## W$_{3}$GeSi$_{5}$ [Cm, #8], (010)-oriented surface, 4.6 Å thick film
PET-MAD-S 1.6 (machine-learned potential) results
surface energy per unit area: 2.14 J/m²

## ZnSiCS [R3m, #160]
PET-OMat-S (machine-learned potential) results
heat of formation: -0.16 eV per atom

## Co [Fm-3m], (110) surface, 20.0 Å film
DFT-PBE results
work function: 4.43 eV
measured: Co (fcc, Fm-3m): work function = 5 eV

## Na2CrO4 [Cmcm], Ca substituting for Na (4-fold site), 1 in 12
DFT-r2SCAN results
total spin moment m$_{s}$ of the cell: 1 μB
maximum atom-resolved spin moment: 0.566 μB

## Cd$_{3}$Mg$_{3}$Zn$_{2}$S$_{5}$Se$_{3}$ [Cm, #8]
PET-MAD-S 1.6 (machine-learned potential) results
incompressibility: 57 GPa

## beta-Sn$_{3}$N$_{4}$, (0001)-oriented surface, 5.2 Å thick film
DFT (LDA) results
remark: doubtful: it includes the strain energy of another functional's geometry
surface energy per unit area: 1.90 J/m²

## WGeSi [I4mm, #107], (110)-oriented surface, 4.6 Å thick film
revPBE results
remark: doubtful: it includes the strain energy of another functional's geometry
surface energy per unit area: 1.79 J/m²

## 2H-WSe$_{2}$ [P6$_{3}$/mmc, #194], substitutional P on the Se site, substituted fraction x = 1/16
DFT (LDA) results
remark: doubtful: it includes the strain energy of another functional's geometry
ΔE$_{sub}$: 1.16 eV

## potassium tetrachloroaurate(III) [P21/c], neutral missing Cl atom (site 2 of 4), 24-atom cell
HSE06@PBE results
computed largest E$_{g}$ near the Fermi energy: 2.310 eV

## diamond cubic Si [Fd-3m], (111) surface, 18.9 Å film, hydrogen-capped
HSE06@PBE results
computed minimum direct band gap: 2.246 eV
measured: bulk Si (Fd-3m): smallest direct gap = 3.4 eV (300 K)

## Li8Se3S [Pm-3m]
DFT-PBEsol results
incompressibility: 37 GPa

## FeB-type TiSi, (010)-oriented surface, 7.2 Å thick film
DFT-PBEsol results
nearest-neighbor distance averaged over all atoms: 2.437 Å
film thickness measured between the outermost atomic centers: 5.635 Å
minimum atomic pair distance r$_{min}$: 2.350 Å

## beta-Ge$_{3}$N$_{4}$, (0001)-oriented surface, 4.7 Å thick film
DFT-PBE results
nearest-neighbor distance averaged over all atoms: 1.816 Å
film thickness measured between the outermost atomic centers: 3.860 Å
minimum atomic pair distance r$_{min}$: 1.762 Å

## Ag9InGaBi [P3], neutral Ag vacancy (next to 8 Ag, 1 Bi, 1 Ga and 2 In), 36-atom cell, from the pure elements
r2SCAN+D4 results
remark: doubtful: it includes the strain energy of another functional's geometry
ΔE$_{f}$: 0.71 eV

## YNbO$_{4}$ [P2/c, #13]
DFT-PBEsol results
hole eff. mass (directional harmonic avg.): 1.718 m_0
G$_{Hill}$: 69.78 GPa
Hill-averaged Young's modulus: 182.9 GPa
Poisson's ratio ν$_{H}$ in the Hill approximation: 0.310
longitudinal wave velocity of the polycrystalline aggregate: 6.700 km/s

## Ti$_{3}$SnS$_{8}$ [P$\bar{3}$m1, #164], sheet, 2-layer slab
optB88-vdW results
computed band-gap energy: 0.00 eV